Simulation summary

CaCd3O4 (Pm-3m, cubic) / LDA / volume 13 Å³ per atom
TiAl3-type NbGa3, uniaxial [001] strain of +1.6%, laterally clamped / HSEsol / calculated band gap 0.0 eV
Sc2NbVO7 (Cm, monoclinic) / PBEsol / mean electron effective mass 1.01 electron masses
MoN (P63/mmc), +1.2% biaxial strain in the (10-10) plane / HSE06 (remark: without LO-TO splitting) / highest zone-center phonon frequency 619 cm⁻¹
Mg2Zn2STe3 (Cm) / PBEsol / hole mass (harmonic mean over directions) 0.299 m_e / shear modulus (Hill average) 17.76 GPa / Young's modulus (Hill average) 47.25 GPa / Poisson's ratio (Hill average) 0.331 / longitudinal speed of sound in a polycrystal 3.977 km/s
NbRhCo2Ni2 (Imm2) / HISS / net magnetic moment 1.0 μB per atom
Sr3Ga2SnGe (Imm2, orthorhombic) / HSE06 (remark: without LO-TO splitting) / highest zone-center phonon frequency 255 cm⁻¹
L12 CrPt3, (001) in-plane biaxial strain of -0.75% / HSE06 / calculated band gap 0.0 eV
Rh4As4Se3S (Cm) / PBEsol / volume 18 Å³ per atom
Cu2InGaTe4 (I-4, tetragonal), (110)-plane biaxial strain: +2.25%, cell clamped out of plane / r2SCAN / energy relative to the unstrained cell 10.52 meV/atom / mean in-plane stress, positive in tension 2.469 GPa
In3Al2As2Bi3 (Imm2, orthorhombic) / LDA / lowest optical phonon at the zone centre (negative if imaginary) 25.85 cm⁻¹
As3BN4 (P-43m, cubic) / HSE06 / volume 12 Å³ per atom